Crystal	Case	Theory	Remark	Initial-state S 2p binding-energy shift caused by the defect (mean over 2 atoms 3.2 Å from the defect's centre) [eV]	Initial-state O 1s binding-energy shift caused by the defect (one atom 3.4 Å from the defect's centre) [eV]	Initial-state Mo 3d binding-energy shift caused by the defect (one atom 3.9 Å from the defect's centre) [eV]	Initial-state O 1s binding-energy shift caused by the defect (one atom 3.9 Å from the defect's centre) [eV]	Initial-state Mo 3d binding-energy shift caused by the defect (one atom 4.0 Å from the defect's centre) [eV]	Initial-state Hf 4f binding-energy shift caused by the defect (one atom 4.0 Å from the defect's centre) [eV]
HfO2 (amorphous) on MoS2 (monolayer)	S vacancy (charge -2; spin moment 2 μB; 1.5 Å into the monolayer MoS2 from the interface; nearest its centre are Mo at 2.3 Å, Mo at 2.4 Å and Mo at 2.5 Å) in a stack	PBEsol on HSE06+D3(BJ) geometries	atoms' shifts narrowly missed their lab check; one small model of the interface	-0.66	-0.12	-0.60	-0.12	-0.60	-0.06